DFT-LDA run on In2PAs (space group P-4m2), uniaxial [001] strain of +3% finished: min. optical phonon freq. at Γ (imag. as negative) = 57.36 cm^-1
MACE-MPA-0 (machine-learned potential) run on CaCoOS (space group Cmcm) finished: min. optical phonon freq. at Γ (imag. as negative) = -108.6 cm^-1
DFT (PBE) run on cinnabar-type mercury telluride, +0.5% biaxial strain parallel to (0001) finished: min. optical phonon freq. at Γ (imag. as negative) = 17.21 cm^-1
rev-vdW-DF2 run on SnGeSe2 (space group R3m) finished: min. optical phonon freq. at Γ (imag. as negative) = 51.54 cm^-1
PET-OMAD-S (machine-learned potential) run on Sn3SiC4 (space group P-43m) finished: min. optical phonon freq. at Γ (imag. as negative) = 130.8 cm^-1
DFT-LDA run on CsBa2PI2 (space group P-6m2), cell parameters taken from CsBa2PBr2 finished: min. optical phonon freq. at Γ (imag. as negative) = 52.10 cm^-1
DFT (PBE) run on w-boron nitride (space group P63mc), uniaxial [1-100] strain of +1.2% finished: min. optical phonon freq. at Γ (imag. as negative) = 470.3 cm^-1, one-third of the trace of the high-frequency dielectric tensor = 4.630, long-wavelength refractive index n∞ averaged over polarisation directions = 2.152 [experiment: unstrained BN (cubic, F-43m): electronic permittivity = 4.5 (300 K); unstrained BN (phase not stated): refractive index = 2.0727 (at 1.22364e+06 nm, at 245 GHz)]
MACE-MPA-0 (machine-learned potential) run on Fe2Co3Ag3 (space group Pmmm) finished: min. optical phonon freq. at Γ (imag. as negative) = 91.36 cm^-1
SevenNet-l3i5 (machine-learned potential) run on rutile SnO2 (space group P42/mnm), +2.4% biaxial strain in the (110) plane finished: min. optical phonon freq. at Γ (imag. as negative) = 132.1 cm^-1
MACE-MPA-0 (machine-learned potential) run on spinel zinc chromite, +1.2% biaxial strain parallel to (001) (remark: not the ground state) finished: min. optical phonon freq. at Γ (imag. as negative) = 150.2 cm^-1
DFT (PBEsol) run on CdHg2Zn2Te5 (space group Imm2), uniaxial [100] strain of +2.25% finished: min. optical phonon freq. at Γ (imag. as negative) = 19.01 cm^-1
r2SCAN meta-GGA run on YAl4N5 (space group C2/m) finished: min. optical phonon freq. at Γ (imag. as negative) = 182.5 cm^-1
PET-OMAD-S (machine-learned potential) run on HfGeCSi (space group P3m1) finished: min. optical phonon freq. at Γ (imag. as negative) = 107.2 cm^-1
DFT (PBEsol) run on stishovite (silica) (space group P42/mnm), [110]–[001] shear strain: +2.25% (remark: doubtful: differences from other cells or methods may come from unequal k-meshes, smearings or other settings) finished: min. optical phonon freq. at Γ (imag. as negative) = 216.9 cm^-1
MACE-MPA-0 (machine-learned potential) run on B2 ruthenium aluminide, -2.4% biaxial strain parallel to (001) finished: min. optical phonon freq. at Γ (imag. as negative) = 304.6 cm^-1
DFT (PBE) run on MgCd2Zn3O6 (space group C222) finished: min. optical phonon freq. at Γ (imag. as negative) = 77.57 cm^-1